With hybrid DFT (HSE06), we obtain for a (100) thin film of La$_2$Pd$_2$Ge (about 11 Å thick (on the ordered crystal's own axes)) a density of states within about 0.2 eV of the Fermi level of 0.382 states/eV per atom.
With hybrid DFT (HSE06), we obtain for the ordered Cd$_{0.5}$Zn$_{0.5}$Se$_{0.5}$Te$_{0.5}$(010) surface (Cc, #9) (4.3 Å film) a mean distance to the nearest neighbour of 2.501 Å, a distance between the film's outermost nuclei of 3.071 Å and a shortest distance between two atoms of 2.387 Å.
Calculations on the neutral Pt vacancy (next to 6 Al and 3 Hf) in HfPtAl (P31m, #157) (27-atom cell, from the pure elements) with TPSS (remark: doubtful: it includes the strain energy of another functional's geometry) yield a defect formation energy of 3.3 eV.
Calculations on NiGaO$_3$ (R-3, #148) with DFT (PBEsol) (remark: without LO-TO splitting) yield a top optical phonon of 630 cm-1.